Relaxed structures from a DFT study of the reaction RhCl2* → RhCl* + Cl* on Al/Rh-terminated RhAl(110) precovered with 7.9 CH per nm²

They can include metastable forms and reference structures, such as a clean host or a free molecule. Learned potentials proposed many of the starting structures, and made any amorphous part.

A slab (Al32C8H8Rh32), relaxed in rev-vdW-DF2 with the first 32 atoms held:
80
Lattice="10.3569 0 0 -3.4523 9.7646 0 0 0 22.5" pbc="T T F"
Rh 0.863 1.221 6
Al 3.452 1.221 6
Rh 6.042 1.221 6
Al 8.631 1.221 6
Al 0 3.662 6
Rh 2.589 3.662 6
Al 5.178 3.662 6
Rh 7.768 3.662 6
Rh -0.863 6.103 6
Al 1.726 6.103 6
Rh 4.315 6.103 6
Al 6.905 6.103 6
Al -1.726 8.544 6
Rh 0.863 8.544 6
Al 3.452 8.544 6
Rh 6.042 8.544 6
Al 0 0 8.114
Rh 2.589 0 8.114
Al 5.178 0 8.114
Rh 7.768 0 8.114
Rh -0.863 2.441 8.114
Al 1.726 2.441 8.114
Rh 4.315 2.441 8.114
Al 6.905 2.441 8.114
Al -1.726 4.882 8.114
Rh 0.863 4.882 8.114
Al 3.452 4.882 8.114
Rh 6.042 4.882 8.114
Rh -2.589 7.324 8.114
Al 0 7.324 8.114
Rh 2.589 7.324 8.114
Al 5.179 7.324 8.114
Rh 0.869 1.223 10.194
Al 3.451 1.227 10.237
Al 8.621 1.238 10.177
Al 5.155 3.639 10.204
Al -0.016 3.667 10.215
Rh 2.562 3.677 10.216
Al 1.714 6.09 10.198
Rh 4.307 6.123 10.22
Al 6.891 6.116 10.185
Al 3.471 8.548 10.184
Rh 6.054 8.538 10.204
Al -1.718 8.557 10.174
Rh 6.02 1.231 10.264
Rh 7.73 3.685 10.261
Rh -0.872 6.094 10.308
Rh 0.874 8.53 10.261
Rh -0.811 2.477 12.244
Rh 5.902 4.956 12.297
Rh 7.68 7.492 12.342
Rh 4.284 9.685 12.251
Rh 2.421 0.051 12.353
Al 10.242 0.091 12.399
Rh 4.122 2.558 12.38
Rh 0.93 4.832 12.424
Al -0.003 7.332 12.385
Rh 2.631 7.346 12.364
Al 5.262 0.003 12.488
Al 7.033 2.303 12.524
Al 3.476 5.022 12.466
Al 8.427 5.015 12.534
Al 1.556 2.271 12.766
Al 5.249 7.316 12.949
C 5.71 3.28 13.533
C 3.937 0.86 13.586
C 2.554 3.701 13.591
C -0.646 4.058 13.601
C 1.292 6.473 13.629
C -1.269 8.233 13.624
C 6.815 6.153 13.685
C 3.79 8.338 13.768
H 5.507 3.457 14.598
H 3.749 0.994 14.658
H 2.652 3.817 14.682
H -0.406 3.866 14.653
H 7.054 5.986 14.743
H 1.39 6.383 14.718
H -1.337 8.265 14.717
H 3.442 8.595 14.775
